DFT results

gas-phase dissociative ionization e⁻ + GaCl2(OMe) → GaCl2 + OCH3⁺ (rearranged) + 2 e⁻ / B2GP-PLYP-D3(BJ)//ωB97X-D3(BJ) (remark: not checked against measurements) / thermochemical threshold energy at 0 K: 10.88 eV
gas-phase dissociative electron attachment e⁻ + BMe(OH) → BMe + OH⁻ / r2SCAN-D4//ωB97X-D3(BJ) (remark: not checked against measurements) / thermochemical threshold energy at 0 K: 3.86 eV
gas-phase dissociative ionization e⁻ + BCl2(dmp) → BCl2⁺ + dmp + 2 e⁻, dmp: 3-dimethylaminopropyl / r2SCAN-D4//ωB97X-D3(BJ) (remark: not checked against measurements) / thermochemical threshold energy at 0 K: 12.41 eV
gas-phase dissociative electron attachment e⁻ + Zr(OEt) → Zr + OEt⁻ / r2SCAN-D4//ωB97X-D3(BJ) (remark: not checked against measurements; an atom's spin-orbit lowering may be too small) / thermochemical threshold energy at 0 K: 3.18 eV
electron-impact ion-pair formation from gas-phase WH$_2$F$_3$ giving WHF$_3$⁺ and H⁻ / r2SCAN-D4//ωB97X-D3(BJ) (remark: not checked against measurements) / thermochemical threshold energy at 0 K: 10.04 eV
the gas-phase dissociative electron attachment e⁻ + MnO(OH)2 → Mn(OH)2 + O⁻ / B2GP-PLYP-D3(BJ)//ωB97X-D3(BJ) (remark: not checked against measurements; the double hybrid and the other functionals disagree; spin-contaminated) / thermochemical threshold energy at 0 K: 0.80 eV
gas-phase ion-pair formation e⁻ + TeEtF → TeF⁻ + C2H5⁺ + e⁻ / CCSD(T)//ωB97X-D3(BJ) (remark: not checked against measurements) / thermochemical threshold energy at 0 K: 8.20 eV
gas-phase dissociative ionization e⁻ + 1,3-C4F6 → CF2CFCFCF + F⁺ + 2 e⁻, parent molecule: hexafluoro-1,3-butadiene / r2SCAN-D4//ωB97X-D3(BJ) / thermochemical threshold energy at 0 K: 22.89 eV
electron-impact ion-pair formation from gas-phase InOI giving InI⁺ and O⁻ / ωB97M-V//ωB97X-D3(BJ) (remark: not checked against measurements) / thermochemical threshold energy at 0 K: 9.51 eV
gas-phase dissociative ionization e⁻ + CH2Ph → Ph + CH2⁺ + 2 e⁻, parent molecule: benzyl radical / ωB97M-V//ωB97X-D3(BJ) (remark: not checked against measurements) / thermochemical threshold energy at 0 K: 15.58 eV
process HfHCl(g) + e⁻ → HfCl(g) + H⁺(g) + 2e⁻ / ωB97M-V//ωB97X-D3(BJ) (remark: not checked against measurements; spin-contaminated) / thermochemical threshold energy at 0 K: 16.33 eV
gas-phase ion-pair formation e⁻ + TeCl(NMe2) → TeCl⁻ + NMe2⁺ + e⁻ / CCSD(T)//ωB97X-D3(BJ) (remark: not checked against measurements; a ground state's spin is unsure; the ion is taken intact, though it has a lower isomer) / thermochemical threshold energy at 0 K: 8.65 eV
the gas-phase dissociative electron attachment e⁻ + BOI → BO + I⁻ / B2GP-PLYP-D3(BJ)//ωB97X-D3(BJ) (remark: not checked against measurements) / thermochemical threshold energy at 0 K: 0.68 eV
gas-phase dissociative ionization e⁻ + HfCl3(OMe) → HfCl3 + OCH3⁺ (rearranged) + 2 e⁻ / CCSD(T)//ωB97X-D3(BJ) (remark: not checked against measurements) / thermochemical threshold energy at 0 K: 12.59 eV
gas-phase dissociative ionization e⁻ + WF5(OEt) → WF4(OEt) + F⁺ + 2 e⁻ / PBE0-D3(BJ)//ωB97X-D3(BJ) (remark: not checked against measurements) / thermochemical threshold energy at 0 K: 22.35 eV
gas-phase dissociative ionization e⁻ + RuCp → Ru⁺ + Cp + 2 e⁻ / PBE0-D3(BJ)//ωB97X-D3(BJ) (remark: not checked against measurements; an atom's spin-orbit lowering may be too small) / thermochemical threshold energy at 0 K: 10.39 eV
gas-phase ion-pair formation e⁻ + AlMe(Me-amd) → AlMe⁺ + Me-amd⁻ + e⁻, Me-amd: N,N'-dimethylacetamidinato / r2SCAN-D4//ωB97X-D3(BJ) (remark: not checked against measurements) / thermochemical threshold energy at 0 K: 9.52 eV
gas-phase dissociative ionization e⁻ + HfCp2Br2 → HfCpBr2⁺ + Cp + 2 e⁻ / B2GP-PLYP-D3(BJ)//ωB97X-D3(BJ) (remark: not checked against measurements) / thermochemical threshold energy at 0 K: 10.85 eV
electron-attachment-induced cleavage of vapor-phase RuOI$_2$ into neutral RuI$_2$ and the atomic oxygen anion / CCSD(T)//ωB97X-D3(BJ) (remark: not checked against measurements; some of this molecule's thresholds have a large triples correction; a ground state's spin is unsure) / thermochemical threshold energy at 0 K: 3.25 eV
gas-phase dissociative electron attachment e⁻ + BMe → B + CH3⁻ / r2SCAN-D4//ωB97X-D3(BJ) (remark: not checked against measurements) / thermochemical threshold energy at 0 K: 3.86 eV
electron-attachment-induced cleavage of vapor-phase ZrCl$_2$I into neutral ZrCl$_2$ and the atomic iodine anion / ωB97M-V//ωB97X-D3(BJ) (remark: not checked against measurements) / thermochemical threshold energy at 0 K: 0.76 eV
process CHF$_2$(g) + e⁻ → CHF(g) + F⁺(g) + 2e⁻ / ωB97M-V//ωB97X-D3(BJ) (remark: not checked against measurements) / thermochemical threshold energy at 0 K: 22.22 eV
electron-attachment-induced cleavage of vapor-phase HfF$_2$(NH$_3$) into neutral HfF(NH$_3$) and the atomic fluorine anion / ωB97M-V//ωB97X-D3(BJ) (remark: not checked against measurements; the spin-orbit correction may lower a closed shell slightly too much) / thermochemical threshold energy at 0 K: 3.38 eV
gas-phase ion-pair formation e⁻ + BMeEt → BEt⁺ (rearranged) + CH3⁻ + e⁻ / r2SCAN-D4//ωB97X-D3(BJ) (remark: not checked against measurements) / thermochemical threshold energy at 0 K: 11.59 eV